DFT results

Within PET-OMat-S (machine-learned potential), Li3UO4 [I4/mmm] (+3% uniaxial strain along [100]) is found to have a strain energy per atom of 4.937 meV atom⁻¹ and a uniaxial normal stress (compression negative) of 4.795 GPa.
GeZr2S3Se3 [P3m1] (+1.5% biaxial strain in the (10-10) plane, other dimensions held) was studied in rVV10, where its strain energy per atom equals 2.655 meV atom⁻¹ and its ⟨σ∥⟩ (tension positive) equals 1.161 GPa.
Within Stillinger-Weber (force field), wurtzite ZnS [P63mc] (+2.25% uniaxial strain along [1-100], other dimensions held) is found to have a strain energy per atom of 3.099 meV atom⁻¹ and a uniaxial normal stress (compression negative) of 2.171 GPa.
berndtite (SnS2) [P-3m1] (-4.5% biaxial strain in the (0001) plane) was studied in r2SCAN+D3(BJ), where its strain energy per atom equals 54.12 meV atom⁻¹ and its ⟨σ∥⟩ (tension positive) equals -8.974 GPa.
Sn2GeSi [C2] (+2.4% uniaxial strain along [100], other dimensions held) was studied in GFN1-xTB (tight binding), where its strain energy per atom equals 5.251 meV atom⁻¹ and its uniaxial normal stress (compression negative) equals 2.480 GPa.
hafnon (HfSiO4) (+2% biaxial strain in the (100) plane) was studied in DFT (PBEsol), where its strain energy per atom equals 13.95 meV atom⁻¹ and its ⟨σ∥⟩ (tension positive) equals 9.965 GPa.
chalcopyrite CdGeP2 (+1% biaxial strain in the (001) plane, other dimensions held) was studied in SCAN+rVV10, where its strain energy per atom equals 2.202 meV atom⁻¹ and its ⟨σ∥⟩ (tension positive) equals 1.668 GPa.
Ga2BP3 [P3m1] (-2.25% biaxial strain in the (0001) plane) was studied in MS2, where its strain energy per atom equals 12.90 meV atom⁻¹ and its ⟨σ∥⟩ (tension positive) equals -5.339 GPa.